{"formula": "Sc4CS3", "sg": "C2/m", "xc": "r2SCAN", "mass per unit volume [g/cm³]": 3.61, "E_hull (compound itself excluded from the hull) [meV atom⁻¹]": -7, "density of states at the Fermi level [per eV per atom]": 0.34}
{"formula": "LiCa2NiN2", "sg": "P42/mnm", "case": "(212) surface", "xc": "r2SCAN", "remark": "may be polar", "surface energy [J m⁻²]": 1.1}
{"formula": "TaNb4Fe4P4", "sg": "I4/m", "xc": "r2SCAN", "net magnetic moment μ [μB/atom]": 0.0}
{"formula": "AlO(NO3)", "sg": "P2/c", "xc": "r²SCAN+rVV10", "E_form [eV/atom]": -1.5}
{"formula": "ScNb3Fe8", "sg": "R3m", "xc": "PBEsol+DMFT at 600 K with a fixed double counting", "DMFT magnetic-ion character of the band-edge states (lesser of the two edge values, 0 if there is no gap or a broad band defines it) [%]": 0.00}
{"formula": "CaGe2Bi2", "sg": "R-3m", "xc": "r2SCAN", "mass per unit volume [g/cm³]": 7.02, "E_hull (compound itself excluded from the hull) [meV atom⁻¹]": 240, "crystal binding energy relative to isolated atoms [eV/atom]": 3.02, "density of states at the Fermi level [per eV per atom]": 0.06}
{"formula": "CuSc2GaO6", "sg": "Ibca", "xc": "r²SCAN+U", "E_form [eV/atom]": -2.6}
{"formula": "GdInO2", "sg": "P3m1", "xc": "r2SCAN", "mass per unit volume [g/cm³]": 7.55, "E_hull (compound itself excluded from the hull) [meV atom⁻¹]": 50, "crystal binding energy relative to isolated atoms [eV/atom]": 5.69, "density of states at the Fermi level [per eV per atom]": 0.08}
{"formula": "Cr3CN2", "sg": "Immm", "xc": "r2SCAN", "net magnetic moment μ [μB/atom]": 0.0}
{"formula": "VTeF2", "sg": "I4_1/amd", "xc": "r²SCAN+U", "net magnetic moment μ [μB/atom]": 0.5}
{"formula": "CrAl4C4", "sg": "P6_3/mmc", "xc": "r2SCAN", "mass per unit volume [g/cm³]": 3.42, "E_hull (compound itself excluded from the hull) [meV atom⁻¹]": 127, "crystal binding energy relative to isolated atoms [eV/atom]": 5.42, "density of states at the Fermi level [per eV per atom]": 0.14}
{"formula": "Ti2MnNiGeSi", "sg": "Pmn2_1", "case": "(011) facet", "xc": "r²SCAN+rVV10", "surface energy [J m⁻²]": 2.4}
{"formula": "ordered K0.5Na0.5Se", "sg": "P-42_1m", "xc": "r²SCAN+rVV10", "computed band-gap energy [eV]": 1.8}
{"formula": "Cr5Co7Ga4", "sg": "P-43m", "xc": "r2SCAN", "V/N [Å³ per atom]": 12}
{"formula": "L12 Fe3Ga", "case": "double counting: fixed, kelvin: 600", "xc": "r²SCAN+DMFT at 600 K with a fixed double counting", "DMFT magnetic-ion character of the band-edge states (lesser of the two edge values, 0 if there is no gap or a broad band defines it) [%]": 0.00}
{"formula": "AcFe2Ge2", "sg": "I4/mmm", "xc": "PBEsol", "shear modulus G [GPa]": 63, "modulus of elasticity in tension [GPa]": 158}